Simulation summary

chalcopyrite lithium gallium telluride was studied in DD-RSH-CAM with spin-orbit coupling, where its theoretical Eg^dir − Eg (DD-RSH-CAM) equals 0.11 eV.

monoclinic silver antimony sulfide (C2/c) was studied in DD-RSH-CAM with spin-orbit coupling, where its theoretical Eg^dir − Eg (DD-RSH-CAM) equals 0.18 eV.

Within DD-RSH-CAM with spin-orbit coupling, TlCl (thallium chloride) (Pm3̄m) is found to have a theoretical Eg^dir − Eg (DD-RSH-CAM) of 0.26 eV.

ordered PbBr₀.₅Cl₁.₅ (Pmn2₁) was studied in DD-RSH-CAM with spin-orbit coupling, where its theoretical Eg^dir − Eg (DD-RSH-CAM) equals 0.24 eV.

Na₂PtH₄ (I4/mmm) was studied in DD-RSH-CAM with spin-orbit coupling, where its theoretical Eg^dir − Eg (DD-RSH-CAM) equals 0.00 eV.

Within DD-RSH-CAM with spin-orbit coupling, TlCaCl₃ (thallium calcium chloride) (Pnma) is found to have a theoretical Eg^dir − Eg (DD-RSH-CAM) of 0.05 eV.

Within DD-RSH-CAM with spin-orbit coupling, CsInBr₄ (I4̄) is found to have a theoretical Eg^dir − Eg (DD-RSH-CAM) of 0.00 eV.

TlInI₂ (Amm2) was studied in DD-RSH-CAM with spin-orbit coupling, where its theoretical Eg^dir − Eg (DD-RSH-CAM) equals 0.00 eV.

Within DD-RSH-CAM with spin-orbit coupling, YOI (yttrium oxyiodide) (P4/nmm) is found to have a theoretical Eg^dir − Eg (DD-RSH-CAM) of 0.15 eV.

Within DD-RSH-CAM with spin-orbit coupling, Rb₂PoI₆ (I4/m) is found to have a theoretical Eg^dir − Eg (DD-RSH-CAM) of 0.19 eV.

Ca₃Mg₃N₄ (P3m1) was studied in DD-RSH-CAM, where its theoretical Eg^dir − Eg (DD-RSH-CAM) equals 0.04 eV.

CaMgBeN₂ (P4/nmm) was studied in DD-RSH-CAM, where its theoretical Eg^dir − Eg (DD-RSH-CAM) equals 0.00 eV.